Calculated properties

At the DFT (PBEsol) level, Ca2La2AlGaS8 [Pm] (remark: doubtful: the cell and its end members may not have kept one structure) shows a ΔH_mix relative to CaLaAlS₄ (P21/m) and CaLaGaS₄ (P21/m) of 0.101 meV atom⁻¹.